Task: estimate the r2SCAN+rVV10 result for Rb3As2Br6Cl3 (P-3m1).
Answer: volume 30 Å³/atom

Q: What does DFT-r2SCAN give for RuHfCaO6 (P-31c)?
A: The Hf 5d electron count per atom (filled states) is 1.7, the band center ε_5d − E_F of occupied Hf states is -3.75 eV, the Ru 4d electron count per atom (filled states) is 5.4, the band center ε_4d − E_F of occupied Ru states is -4.87 eV, the O 2p electron count per atom (filled states) is 4.9 and the band center ε_2p − E_F of occupied O states is -2.80 eV.

Q: What does DFT-r2SCAN give for RuTi3S6 (R-3)?
A: The heat of formation is -1.4 eV per atom.

Task: estimate the DFT-r2SCAN result for CuYCaS3 (P21/m).
Answer: Y 4d electron count per atom (filled states) 1.8, Cu 3d electron count per atom (filled states) 9.7, centre of gravity of the occupied Cu 3d states with respect to the top of the valence band -2.19 eV, S 3p electron count per atom (filled states) 5.0 and centre of gravity of the occupied S 3p states with respect to the top of the valence band -3.32 eV

Q: What does r2SCAN+rVV10 give for SnSrOTe (Pbcm)?
A: The heat of formation is -1.7 eV per atom.

Q: What does DFT-r2SCAN give for Au5Ag2Sb (Cmmm)?
A: The plasma frequency is 5.19 eV, the root-mean-square Fermi velocity is 8.05 ×10⁵ m/s, the λ × ρ_0 is 15.4 ×10⁻¹⁶ Ω m², the lowest free-carrier plasma energy is 5.06 eV, the maximum plasma frequency is 5.29 eV and the resistivity–mean free path product along the best axis is 15.0 ×10⁻¹⁶ Ω m².

Task: estimate the DFT-r2SCAN result for Rh3S4 (Fd-3m).
Answer: mass density 6.15 g/cm3

Q: What does DFT-r2SCAN give for Ag2YO4 (C2/c)?
A: The valence-band separation E_v1 − E_v2 within the VBM spin channel is 0.00 eV.

Q: What does DFT-r2SCAN give for PtCoSc4 (C2/c)?
A: The heat of formation is -0.6 eV per atom.

Task: estimate the DFT-r2SCAN result for Ti2CuZn3 (Pmm2).
Answer: logarithmic volume derivative of the magnetic moment 1.15 and bulk modulus B 119 GPa

Q: What does r2SCAN+rVV10 give for C24H16CoN10Se2 (P-1)?
A: The electron m* at 10° relative to [011] is 3.9 m_e and the electron m* at 5° relative to [11−1] is 24 m_e.

Task: estimate the r2SCAN+rVV10 result for HgGeBr2 (R3m).
Answer: E_above_hull 122 meV/atom, cohesive energy E_c 2.28 eV per atom, mass density 5.85 g/cm3 and ΔE_f with SOC -0.311 eV per atom

Task: estimate the DFT-r2SCAN result for AlZnAgCu (P4mm).
Answer: stiffness matrix element C11 157 GPa, stiffness matrix element C12 98.1 GPa, stiffness matrix element C13 117 GPa, stiffness matrix element C33 113 GPa, stiffness matrix element C44 81.4 GPa and stiffness matrix element C66 77.7 GPa

Q: What does r2SCAN+SOC give for RhNi4Nb (F-43m)?
A: The local orbital moment on Nb for spin quantisation along the a axis is -0.003 μ_B, the local orbital moment on Ni for spin quantisation along the a axis is 0.019 μ_B and the local orbital moment on Rh for spin quantisation along the a axis is 0.046 μ_B.

Task: estimate the DFT-r2SCAN result for AuCo2Nb2 (P4/mbm).
Answer: plasma frequency 2.76 eV, root-mean-square Fermi velocity 2.66 ×10⁵ m/s, λ × ρ_0 18.8 ×10⁻¹⁶ Ω m², lowest free-carrier plasma energy 2.43 eV, maximum plasma frequency 3.32 eV and resistivity–mean free path product along the best axis 14.8 ×10⁻¹⁶ Ω m²

Task: estimate the DFT-r2SCAN result for NbTa2Ti2C5 (R3m).
Answer: interband imaginary permittivity ε″ at 0.5 eV 78, interband imaginary permittivity ε″ at 0.75 eV 26, interband imaginary permittivity ε″ at 1 eV 16, interband imaginary permittivity ε″ at 1.25 eV 11, interband imaginary permittivity ε″ at 1.5 eV 9.7 and interband imaginary permittivity ε″ at 2 eV 9.0

Q: What does DFT-r2SCAN give for La2Ag3ZnAl4 (P-4m2)?
A: The interband imaginary permittivity ε″ at 0.5 eV is 60, the interband imaginary permittivity ε″ at 0.75 eV is 35, the interband imaginary permittivity ε″ at 1 eV is 25, the interband imaginary permittivity ε″ at 1.25 eV is 20, the interband imaginary permittivity ε″ at 1.5 eV is 14 and the interband imaginary permittivity ε″ at 2 eV is 19.

Q: What does r2SCAN+SOC give for CoPt5 (C2/m)?
A: The magnetocrystalline anisotropy coefficient is 3.83 MJ/m³, the magnetic anisotropy energy (MAE) is 2.1 meV per magnetic atom, the μ₀H_K is 20 T, the magnetic hardness parameter κ is 4.48, the upper bound on (BH)_max is 48 kJ/m³ and the net spin magnetization is 0.49 T.

Q: What does r2SCAN+rVV10 give for AlSi2Te6 (C2/c)?
A: The calculated band gap including spin-orbit coupling is 0.00 eV.

Task: estimate the DFT-r2SCAN result for RhNi3Sc2 (R-3m).
Answer: modulus of rigidity 61.6 GPa, E-modulus 164 GPa, Poisson's coefficient ν 0.33, mass density 7.24 g/cm3, bulk modulus B 164 GPa and universal anisotropy index A^U 0.35

Task: estimate the r2SCAN+rVV10 result for BiTeBr (P63mc).
Answer: density-of-states mass of conduction electrons 0.28 m_e, effective density of states for electrons at T = 300 K 3.7e+18 per cm³, energy distance from the lowest conduction band to the next 0.20 eV, m_h 0.85 m_e, valence-band density-of-states effective mass 1.6 m_e and effective density of states in the valence band at 300 K 5e+19 per cm³

Q: What does DFT-r2SCAN give for CoZrHf3 (Cmmm)?
A: The total DOS at the Fermi energy calculated with SOC is 1.01 per eV per atom and the cohesive energy per atom with spin-orbit coupling (SOC) is 5.76 eV per atom.

Q: What does r2SCAN+U give for V3Sr2O9 (P21/c)?
A: The E_above_hull is 0.0 meV/atom and the mass density is 4.23 g/cm3.

Task: estimate the r2SCAN shifted to the HSE06 gap+SOC result for NpGaK2O6 (Fm-3m).
Answer: direct optical absorption coefficient α at λ = 589 nm 0.00 per μm and ideal solar cell efficiency for a 0.5 μm thick absorber with direct absorption only 14.2 %